Computed values

- Ge1 O6 Ta2 (Cc): DFT-HSE06 theoretical largest energy gap near the Fermi level 3.380 eV, theoretical E_gap (HOMO-LUMO) 3.380 eV
- MgHfTi2O7 (C2), neutral O vacancy (site 3 of 4), 33-atom cell: DFT-PBEsol theoretical largest energy gap near the Fermi level 2.712 eV, theoretical E_gap (HOMO-LUMO) 1.096 eV
- SiSe2 (P21/c): PBEsol+D3(BJ) theoretical largest energy gap near the Fermi level 1.931 eV, theoretical E_gap (HOMO-LUMO) 1.931 eV; vs experiment: SiSe2 (phase not stated): band gap 2.4 eV
- ordered Cd₀.₅Zn₀.₅Se₀.₈₇₅Te₀.₁₂₅ (P3m1), In at the Cd position (site 3 of 4), 1 in 12: DFT-r2SCAN theoretical largest energy gap near the Fermi level 0.696 eV, theoretical E_gap (HOMO-LUMO) 0.000 eV
- Na1 P2 S6 Y1 (P1̄), neutral S vacancy (site 1 of 6), 40-atom cell: DFT-PBEsol theoretical largest energy gap near the Fermi level 2.140 eV, theoretical E_gap (HOMO-LUMO) 2.140 eV
- Hf1 O8 Ti2 V1 (Cm), neutral O vacancy (site 3 of 8), 36-atom cell: DFT-HSE06 theoretical largest energy gap near the Fermi level 2.080 eV, theoretical E_gap (HOMO-LUMO) 2.080 eV, net spin magnetisation per cell 5 Bohr magnetons, maximum spin magnetic moment on a single atom 1.517 Bohr magnetons
- Al2 Ga3 In1 Sb6 (C2), neutral antisite Ga on the Al sublattice (site 2 of 2), 36-atom cell: GW (G₀W₀@HSE06) theoretical largest energy gap near the Fermi level 1.154 eV, theoretical E_gap (HOMO-LUMO) 1.154 eV
- thortveitite-type In₂Ge₂O₇, Li at the Ge position, 1 in 6: DFT-r2SCAN (remark: doubtful) theoretical largest energy gap near the Fermi level 1.189 eV; vs experiment: undoped In2Ge2O7 (C2/m): band gap 4.43 eV
- Lu1 O6 Sc1 Y2 (P6̄m2), neutral O vacancy (next to 3 Sc), 30-atom cell: DFT-r2SCAN theoretical largest energy gap near the Fermi level 1.781 eV, theoretical E_gap (HOMO-LUMO) 1.108 eV
- BaLaF5 (C2/c), neutral Cu interstitial, 28-atom cell: r2SCAN+rVV10 theoretical largest energy gap near the Fermi level 1.461 eV, theoretical E_gap (HOMO-LUMO) 1.004 eV
- Cl6 Hg3 S2 Zr1 (P2₁/c), Au at the Hg position (site 1 of 2), 1 in 6: DFT-HSE06 (remark: doubtful: the run may have ended in a false, metastable or unconverged electronic or spin state) theoretical largest energy gap near the Fermi level 2.381 eV, theoretical E_gap (HOMO-LUMO) 0.000 eV, net spin magnetisation per cell 0.000 Bohr magnetons, maximum spin magnetic moment on a single atom 0.000 Bohr magnetons
- ordered CdS₀.₅Se₀.₅ (Pmm2), Ga at the Cd position (site 5 of 6), 1 in 16: DFT-HSE06 theoretical largest energy gap near the Fermi level 1.377 eV, theoretical E_gap (HOMO-LUMO) 0.000 eV